Formula; Symmetry; System; Functional; Remark; Result
Ti₂SiO₆; C2; -; PBEsol; -; "maximum zone-centre phonon frequency ω_max of the modelled cell 1048 cm⁻¹; ΔH_mix relative to SiO₂ (P3221) and TiO₂ (P3221) 4.566 meV/atom"
ordered Al₀.₇₅In₀.₂₅Sb; Pm3̄m; -; r2SCAN+D4; doubtful; N(E) within ~0.4 eV of EF 0.478 states/eV per atom
MoReS₄; C2/m; 2D slab, thickness of 2 layers; r2SCAN; -; calculated electronic band gap 0.00 eV
Si₂CGe(100); Pmn2₁; 9.7 Å thick; PBEsol; -; "mean nearest-neighbour distance 2.001 Å; slab thickness between the outermost nuclei 9.719 Å; min. internuclear distance 1.789 Å"